DFT results

compound & symmetry & system & functional & remark & frequency of resonant phonon scattering [THz] \\
\hline
beta-Si$_3$N$_4$ & - & Mn$_\text{Si}$, charge state -2, 5 unpaired electrons & PBEsol (partly with r2SCAN force constants) + T-matrix & not checked against measurements; the defect's scattering is probably a little low; a weak resonance can come from the cell's size; leaves out scattering by the defect's spin or reorientation; this method makes the pure crystal's conductivity far too high & 4.6 \\
4H-SiC & P63mc & Co on C's site, 4H polytype, quasi-cubic (k) C site, charge -1, Co relaxed off the site, like an interstitial beside a vacancy & PBEsol (partly with r2SCAN force constants) + T-matrix & not checked against measurements; the defect's scattering is probably a little low; a weak resonance can come from the cell's size; from a small supercell, whose images affect the defect strongly & 4.6 \\
C & Fd$\bar{3}$m, No. 227 & Sn$_\text{C}$, charge-neutral & PBEsol (partly with r2SCAN force constants) + T-matrix & not checked against measurements; from a small supercell, whose images affect the defect strongly & 6.2 \\
ZB InP & - & Ge$_\text{P}$, charge state -1 & PBEsol (partly with r2SCAN force constants) + T-matrix & not checked against measurements; the defect's scattering is probably a little low; a weak resonance can come from the cell's size & 1.5 \\
α-Al$_2$O$_3$ & - & Hf$_\text{Al}$, zero net charge, N↑ − N↓ = 1 & HSE06 (partly with r2SCAN force constants) + T-matrix & not checked against measurements; leaves out scattering by the defect's spin or reorientation; the force constants are rough & 2.9 \\
c-BN & - & Si$_\text{i}$, charge-neutral & PBEsol (partly with r2SCAN force constants) + T-matrix & not checked against measurements; from a small supercell, whose images affect the defect strongly & 5.1 \\
c-Si & - & Cu$_\text{i}$, charge state +1 & r2SCAN + T-matrix & not checked against measurements; rough, as an atom is too loosely held to be harmonic & 1.9 \\
w-AlN & - & W$_\text{Al}$, charge state +1, 2 unpaired electrons & PBEsol (partly with r2SCAN force constants) + T-matrix & not checked against measurements; the defect's scattering is probably a little low; a weak resonance can come from the cell's size; leaves out scattering by the defect's spin or reorientation & 2.5 \\
Ge-I & - & B$_\text{Ge}$, charge state -1 & HSE06 (partly with r2SCAN force constants) + T-matrix & not checked against measurements; from a small supercell, whose images affect the defect strongly & 3.9 \\
cubic BAs & F$\bar{4}$3m, No. 216 & Cr$_\text{i}$, charge-neutral & PBEsol (partly with r2SCAN force constants) + T-matrix & not checked against measurements; from a small supercell, whose images affect the defect strongly & 3.6 \\
wurtzite GaN & P6$_3$mc, No. 186 & Al$_\text{i}$, charge state +3 & HSE06 (partly with r2SCAN force constants) + T-matrix & not checked against measurements; the defect's scattering is probably a little low; a weak resonance can come from the cell's size & 3.1 \\
MgO & Fm$\bar{3}$m, No. 225 & Er$_\text{Mg}$, charge state +1 & r2SCAN + T-matrix & not checked against measurements; the defect's scattering is probably a little low; a weak resonance can come from the cell's size & 3.8 \\
zinc-blende GaAs & F-43m & interstitial H, charge +1 & PBEsol (partly with r2SCAN force constants) + T-matrix & not checked against measurements; the defect's scattering is probably a little low; a weak resonance can come from the cell's size; from a small supercell, whose images affect the defect strongly; rough, as an atom is too loosely held to be harmonic & 1.4 \\
wurtzite BeO & - & Mg$_\text{Be}$, charge-neutral & r2SCAN + T-matrix & not checked against measurements & 6.6 \\
ZnInGaO$_4$ & R3m, No. 160 & As$_\text{Ga}$, ordered model, charge q = 0 & PBEsol (partly with r2SCAN force constants) + T-matrix & not checked against measurements; the real, disordered material conducts heat much less well & 2.1 \\
zinc-blende AlAs & F-43m & Sb on Al's site, neutral & r2SCAN + T-matrix & not checked against measurements & 1.4 \\
wurtzite ZnO & - & In$_\text{Zn}$, charge state +1 & PBEsol (partly with r2SCAN force constants) + T-matrix & not checked against measurements; the defect's scattering is probably a little low; a weak resonance can come from the cell's size & 2.2 \\
B3 AlSb & - & H$_\text{Sb}$, -2 charge state, H relaxes to an interstitial-like position next to the vacated site & r2SCAN + T-matrix & not checked against measurements; the defect's scattering is probably a little low; a weak resonance can come from the cell's size; rough, as an atom is too loosely held to be harmonic & 0.84 \\
c-BP & - & Ga$_\text{B}$, charge-neutral & r2SCAN + T-matrix & not checked against measurements & 4.7 \\
zinc-blende Ge$_{0.5}$Si$_{0.5}$ & F$\bar{4}$3m, No. 216 & Cu$_\text{Ge}$, ordered host, defect in charge state -1 & HSE06 (partly with r2SCAN force constants) + T-matrix & not checked against measurements; rough, as its electronic state depends on the k-points; the real, disordered material conducts heat much less well; the force constants are rough & 1.6 \\
cassiterite (SnO$_2$) & - & Nb$_\text{Sn}$, charge state +1 & HSE06 (partly with r2SCAN force constants) + T-matrix & not checked against measurements; the defect's scattering is probably a little low; a weak resonance can come from the cell's size; the change in the bonds probably reaches beyond the atoms calculated & 2.6 \\
alpha-Ga$_2$O$_3$ & - & Si$_\text{Ga}$, charge state +1 & HSE06 (partly with r2SCAN force constants) + T-matrix & not checked against measurements; the defect's scattering is probably a little low; a weak resonance can come from the cell's size & 3.3 \\
zinc-blende InAs & F$\bar{4}$3m, No. 216 & Sn$_\text{As}$, charge state -1 & HSE06 (partly with r2SCAN force constants) + T-matrix & not checked against measurements; the defect's scattering is probably a little low; a weak resonance can come from the cell's size & 1.4 \\
wurtzite InN & P63mc & P on N's site, neutral & HSE06 (partly with r2SCAN force constants) + T-matrix & not checked against measurements & 2.3 \\